Simulation summary

1. F-terminated β-Ga$_2$O$_3$(010) (11.6 F/nm²), reaction GaH* + F* + H2(g) → GaH2* + HF(g) at a top Ga atom (originally bonded to 3 F and 2 O), 1.37 nm² cell: HSE06-D3(BJ)//r2SCAN+rVV10 (remark: not checked against measurements; a state may be metastable; the surface is metastable, as it has a lower form) reaction energy of ligand uptake 1.34 eV
2. bare W(110) surface, reaction WF5* → WF4* + F* (further dissociation; following WF6 → WF5* + F*; the grafted W is bonded to four W of the surface), 1.13 nm² cell: r2SCAN+rVV10 Bader charge of the reacting W atom at the transition state 1.91 e, Bader charge of the reacting F atom at the transition state -0.70 e
3. low-density a-InGaZnO$_4$ model with ρ = 4.75 g·cm⁻³, Ga atom (neighbours O at 1.84, 1.86 and 1.88 Å; H at 1.58 Å; nearest metal Ga at 3.22 Å; 1.58 Å from the defect) at an O vacancy holding one H (charge -1; as H on metal; the missing O was bonded to 2 In and 1 Ga; nearest metals Ga at 1.6 Å, In at 2.3 Å, Ga at 3.3 Å, In at 3.6 Å and In at 3.7 Å): DFT (r2SCAN) (remark: not checked against measurements; a learned potential made the glass; metals trap two of the electrons, and in HSE06 such forms are almost never as stable as charge +1; without the cell's charged background, about 0.2 eV higher per unit of positive charge; with the core hole its sign may differ) ΔE$_B$(Ga 1s, initial state) with respect to the pristine-film Ga average 0.01 eV, initial-state contribution to the Ga 1s binding energy shift, referenced to the same atom with no defect present 0.18 eV
4. β-Si$_3$N$_4$(0001) termination carrying 6.0 NH$_2$ + 6.0 NH per nm², N atom (in C6H20N4Ta; bonded to 2 C and Ta; one of 3 alike) of the adsorbed product of the step N-Ta(NMe2)4* + NH3 → N-Ta(NH2)(NMe2)3* + HNMe2 (earlier: Ta(NMe2)5 binds at N-H and loses NMe2 as HNMe2), coverage 0.67 per nm²: PBEsol ΔSCF on r2SCAN+rVV10 geometries (remark: not checked against measurements; the product may have lower forms) core-level N 1s binding-energy shift (relative to N bonded to 2 C and Ta in gaseous Ta(NMe2)5, the mean over its unlike such atoms) -0.87 eV
5. CF$_2$C(O)CHC(CF$_3$)O* → CF$_3$C(O)CHC(CF)O* + F* on Ru(0001): harmonic transition-state theory on rev-vdW-DF2 (remark: this method missed its lab check on barriers) log10 k$_f$(200 °C) in s⁻¹ 8.6, log10 k$_f$(300 °C) in s⁻¹ 9.3, log10 k$_f$(400 °C) in s⁻¹ 9.8, log10 of the reverse rate constant in s⁻¹ at 300 °C, per site at unit coverages 4.3
6. elementary step C$_2$H$_2$_ad → 2 CH_ad on Rh(111) with an O precoverage of 11.9 × 10¹⁴ atoms/cm², 1.01 nm² cell: r2SCAN+rVV10//rev-vdW-DF2 (remark: the same calculation in rev-vdW-DF2 missed its lab check on clean surfaces' barriers; the layer rearranges into a higher form than its reference, and a lower one may exist; any barrier to entering the layer is left out; the slab's lower magnetic state isn't used) E$_{TS}$ relative to the gas-phase reactant -0.53 eV
7. additional silver atom in the amorphous As$_2$Se$_3$ matrix, charge +1, mean over cells' lowest sites: DFT (r2SCAN) (remark: a learned potential made the glass; the guest binds to a flaw of the glass in some cells) electrons lost by Ag according to Bader charge analysis 0.34 e, N↑ − N↓ 0 Bohr magnetons
8. reaction in water with reactants Si(OH)$_2$(CH$_3$)(OSiH$_3$) and H$_2$SO$_4$ and products Si(OH)$_2$(CH$_3$)(OS(O)$_2$(OH)) and SiH$_3$(OH), undissociated molecules at 1 mol/L in pure water, no explicit solvent: ωB97M-V/SMD//B3LYP-D4 (remark: checked against only a few measurements) Δ$_r$G(25 °C) 9.0 kJ/mol, electronic energy of reaction 5.0 kJ/mol